PBE run on lead titanium chromium oxide Pb2TiCrO6 in P4/mmm finished: D_calc = 8.384 g/cm^3, mean nearest-neighbour distance = 2.109 Å, a = 3.920 Å, c-axis length = 7.865 Å, mean distance between the chromium site and the 6 closest atoms = 1.950 Å
PBEsol run on SbBPAs in R3m finished: D_calc = 4.866 g/cm^3, mean nearest-neighbour distance = 2.137 Å, a = 3.517 Å, c-axis length = 22.80 Å, mean distance between the antimony site and the 4 closest atoms = 2.779 Å
PBEsol run on NiAs-type NiTe in P63/mmc finished: D_calc = 8.748 g/cm^3, mean nearest-neighbour distance = 2.611 Å, a = 3.971 Å, c-axis length = 5.179 Å, mean distance between the nickel site and the 8 closest atoms = 2.622 Å; vs experiment: density 8.5 g/cm³ (NiAs type, X-ray density, X-ray powder diffraction), a = 3.98 Å (hP4)
PBE run on Ti3Ni3GeSi2 in P-6 finished: D_calc = 6.138 g/cm^3, mean nearest-neighbour distance = 2.436 Å, a = 6.171 Å, c-axis length = 3.679 Å, mean distance between the nickel site and the 12 closest atoms = 2.661 Å